First-principles data

Q: What does PW91 give for α-beryllium oxide?
A: The calculated band gap is 7.7 eV.
Experiment gives BeO (P63mc) a band gap of 10.59 eV (ground-state structure, not zinc-blende; at Γ).